Calculated properties

## Ba3Cu2O6 in I4/mmm
DFT (r2SCAN) results
resistivity–mean free path product along the worst axis: 455 ×10⁻¹⁶ Ω m²

## Ca2MnRh3As4 in #115
DFT (r2SCAN) results
resistivity–mean free path product along the worst axis: 45.4 ×10⁻¹⁶ Ω m²

## ZrV2Pd9 in R-3m
DFT (r2SCAN) results
resistivity–mean free path product along the worst axis: 41.6 ×10⁻¹⁶ Ω m²

## Zr3Rh4Sn in #6
DFT (r2SCAN) results
resistivity–mean free path product along the worst axis: 29.5 ×10⁻¹⁶ Ω m²

## Ni6ZnB2 in #71
DFT (r2SCAN) results
resistivity–mean free path product along the worst axis: 19.7 ×10⁻¹⁶ Ω m²

## AgSn2GeSe4 in P2/m
DFT (r2SCAN) results
resistivity–mean free path product along the worst axis: 29.8 ×10⁻¹⁶ Ω m²

## MgAg2Au8 in #12
DFT (r2SCAN) results
resistivity–mean free path product along the worst axis: 13.0 ×10⁻¹⁶ Ω m²

## MgGaAl14 in #38
DFT (r2SCAN) results
resistivity–mean free path product along the worst axis: 7.64 ×10⁻¹⁶ Ω m²

## Sr2NiPt3Sb4 in #115
DFT (r2SCAN) results
resistivity–mean free path product along the worst axis: 36.0 ×10⁻¹⁶ Ω m²

## Na2Ba3Pd in #65
DFT (r2SCAN) results
resistivity–mean free path product along the worst axis: 46.2 ×10⁻¹⁶ Ω m²

## Y2VPt3Si4 in #115
DFT (r2SCAN) results
resistivity–mean free path product along the worst axis: 151 ×10⁻¹⁶ Ω m²

## CaGaGe3 in P21/m
DFT (r2SCAN) results
resistivity–mean free path product along the worst axis: 63.6 ×10⁻¹⁶ Ω m²